r²SCAN+rVV10, from the elastic constants run on CsPbSb [No. 44] finished: longitudinal sound velocity v_l (polycrystalline average) = 2.01 km/s, polycrystalline shear wave velocity v_s = 1.17 km/s, Debye temperature (T_D) derived from the elastic tensor = 112 K
r²SCAN, from the elastic constants run on Ti4RuSi3 [No. 140] finished: longitudinal sound velocity v_l (polycrystalline average) = 8.10 km/s, polycrystalline shear wave velocity v_s = 4.93 km/s, Debye temperature (T_D) derived from the elastic tensor = 660 K
r²SCAN, from the elastic constants run on B2 ScCu [No. 221] finished: longitudinal sound velocity v_l (polycrystalline average) = 5.41 km/s, polycrystalline shear wave velocity v_s = 2.90 km/s, Debye temperature (T_D) derived from the elastic tensor = 374 K
r²SCAN+rVV10, from the elastic constants run on RbPaS3 [Pm-3m] finished: longitudinal sound velocity v_l (polycrystalline average) = 4.91 km/s, polycrystalline shear wave velocity v_s = 2.68 km/s, Debye temperature (T_D) derived from the elastic tensor = 280 K
PBE, from the elastic constants run on LuCo4P3 [No. 123] finished: longitudinal sound velocity v_l (polycrystalline average) = 6.21 km/s, polycrystalline shear wave velocity v_s = 3.53 km/s, Debye temperature (T_D) derived from the elastic tensor = 502 K
r²SCAN+rVV10, from the elastic constants run on TlCoMn3O8 [No. 166] finished: longitudinal sound velocity v_l (polycrystalline average) = 4.63 km/s, polycrystalline shear wave velocity v_s = 2.57 km/s, Debye temperature (T_D) derived from the elastic tensor = 265 K
r²SCAN+rVV10, from the elastic constants run on Cs2HfI6 [Fm-3m] finished: longitudinal sound velocity v_l (polycrystalline average) = 2.17 km/s, polycrystalline shear wave velocity v_s = 1.22 km/s, Debye temperature (T_D) derived from the elastic tensor = 114 K
PBE, from the elastic constants run on Th3Si5 [No. 189] finished: longitudinal sound velocity v_l (polycrystalline average) = 4.87 km/s, polycrystalline shear wave velocity v_s = 2.97 km/s, Debye temperature (T_D) derived from the elastic tensor = 348 K
r²SCAN, from the elastic constants run on Cs4BaU3O12 [Im-3] finished: longitudinal sound velocity v_l (polycrystalline average) = 4.27 km/s, polycrystalline shear wave velocity v_s = 2.57 km/s, Debye temperature (T_D) derived from the elastic tensor = 318 K